Calculated properties

[r2SCAN+rVV10] Pm-3m HfIr3(110) on Pm-3n V3Sb(110): interfacial work of separation = 7.15 J/m^2, closest atomic contact across the interface = 2.30 angstrom, work function difference (HfIr3 minus V3Sb) = 0.87 eV